First-principles data

DFT (PBEsol) predicts that Sc randomly substituted for Al in cubic AlSc [Pm-3m] (12% Al-site defects, equivalent to 6.1 in every 100 lattice sites, spins initialized ferromagnetically) (remark: relaxed without spin) has a density of states at the Fermi level of 0.75 states/(eV atom). r²SCAN+rVV10 gives a bismuth substitutional on gallium (BiGa) in tetragonal AlGaSb2 [P-4m2] (chemically ordered alloy) a net atomic charge of Bi from Bader analysis, defect charge state +2 of 0.19 e, a net atomic charge of Bi from Bader analysis, defect charge state +1 of 0.28 e and a net atomic charge of Bi from Bader analysis, defect charge state 0 of 0.36 e. hybrid DFT (HSE06) gives a complex of silicon on the carbon site and a gallium substitutional on silicon (SiC–GaSi) in 4H-SiC (4H polytype, charge 0, spin 1/2, on the hexagonal site of Si and the quasi-cubic site of C, about Cs symmetry, nucleus: C with 3 Si at 1.86 to 1.87 Å and 1 Ga at 1.96 Å, 3.21 Å from the atom with the most spin, mean of 2 alike) a smallest-magnitude principal value of the ¹³C hyperfine tensor of 4.14 MHz, a ¹³C hyperfine tensor eigenvalue with the second-largest absolute value of 4.25 MHz, a ¹³C hyperfine tensor eigenvalue with the largest absolute value of 27.3 MHz and a core-polarization contribution to the ¹³C isotropic hyperfine coupling constant of -8.32 MHz. DFT (r2SCAN) predicts that an O atom (neighbours Zn at 1.92 Å (which has 4 O), Zn at 1.94 Å (4 O), In at 2.08 Å (5 O), Zn at 2.08 Å (4 O); 2.96 Å from the defect) at an O vacancy holding one H (charge +1; as H on metal; the missing O was bonded to 1 In and 3 Zn; nearest metals Zn at 1.8 Å, In at 2.1 Å, Zn at 2.5 Å, Zn at 2.6 Å and Zn at 2.9 Å) in amorphous In-Zn-O with In:Zn = 1:3 (remark: such values missed their lab check; a learned potential made the glass) has a ¹⁷O NMR quadrupolar coupling parameter C_Q of -3.10 MHz and a quadrupolar asymmetry of 0.32. DFT (r2SCAN) gives Ru diffusing along the Σ11 (113)[1-10] STGB of fcc Rh (remark: this method missed its lab check; not relaxed in its magnetic state) a ΔE for moving the solute from its most stable bulk Rh site to the segregation site (negative = downhill) of -0.01 eV. DD-PBE0 on HSE06 geometries predicts that a complex of a zinc substitutional on aluminum and a calcium substitutional on aluminum (ZnAl–CaAl) in wurtzite AlN [P6_3mc] (charge -1, spin 1/2, about Cs symmetry, nucleus: N with 3 Al at 1.84 to 1.86 Å and 1 Zn at 1.99 Å, 3.08 Å from the atom with the most spin, mean of 2 alike) has an isotropic part of the nitrogen-14 hyperfine tensor of 1.66 MHz, a dipolar hyperfine coupling T of ¹⁴N (A∥ = A_iso + 2T) of 1.56 MHz, a ¹⁴N nuclear quadrupole coupling constant of 0.59 MHz and an atomic spin population (Voronoi partitioning) of 0.026 electrons. r²SCAN on r²SCAN+rVV10 geometries gives reacted SiMe2Cl2 (split into C2H6ClSi (on O and Zr) and Cl (on Zr)) on bare monoclinic-phase ZrO2 (-111) substrate (coverage 0.75 × 10¹⁴ cm⁻²) (remark: other products may be lower) a ΔE_vac (adsorbate-covered minus adsorbate-free surface) of -0.20 eV. PBE0-D3(BJ)//ωB97X-D3(BJ) gives the gas-phase dissociative ionization e⁻ + Co(acac)(C2H4) → Co(acac) + C2H4⁺ + 2 e⁻ (acac: acetylacetonato) (remark: not checked against measurements) a minimum energy thermochemically required for the reaction at 0 K of 11.99 eV. r²SCAN ΔSCF on r²SCAN+rVV10 geometries gives an N atom (in a molecule with no bond to the surface; bonded to 2 C and Hf; one of 4 alike) of intact adsorbed Hf(NEtMe)4 on trimethylsilylated α-cristobalite SiO2(101) (2.4 OSiMe3/nm², 2.4 OH/nm²) (coverage 0.61 × 10¹⁴ cm⁻²) (remark: its lab check passed, but had no case like this; one of several forms of this termination) a BE(N 1s) relative to E_vac of the surface prior to adsorption (single-line experimental calibration) of 402.11 eV. DFT (r2SCAN) predicts that an ordered alloy with N on 1 of 8 As sites in GaAs [F-43m] (neutral Ga8As7N cell of symmetry F-43m, in tension along [111], other stresses relaxed) has a separation of the gallium–nitrogen neighbours most extended by the load at 6.2% applied tensile strain of 2.405 Å. PBEsol (partly with r²SCAN force constants) + T-matrix and Boltzmann transport gives a substitutional selenium atom (SeSi) in diamond cubic Si (neutral charge state) (remark: the same calculation in r2SCAN missed its lab check; rough, as its electronic state depends on the k-points; the force constants are rough; sensitive to a small gap between the defect's levels) a phonon thermal conductivity at 300 K and a defect density of 1 × 10¹⁷ cm⁻³ of 131 W m-1 K-1, a κ_L at 300 K with 1 × 10¹⁸ defects/cm³ of 127 W m-1 K-1, a lattice thermal conductivity at 300 K for a defect concentration of 1 × 10¹⁹ cm⁻³ of 105 W m-1 K-1 and a lattice contribution to the thermal conductivity at 300 K with 1 × 10²⁰ defects per cm³ of 58.2 W m-1 K-1. harmonic transition-state theory on RPBE//rev-vdW-DF2 gives the reaction Ir(CH2CHCH2)3* → Ir(CH2CHCH2)2(CH2CHCH)* + H* on Ir(111) precovered with 5.0 O per nm² (1.61 nm² cell) (remark: the barrier may be far too high, as the top wasn't joined to the reactant; the barrier may be too low, as DFT didn't follow the whole path; any barrier to entering the layer is left out; no saddle, as the path falls straight to the products; may be too fast, as any rise to the separated fragments isn't counted) a log10 of the unblocked reaction probability per gas-surface encounter at 300 °C (no blocking by the layer) of -17.1.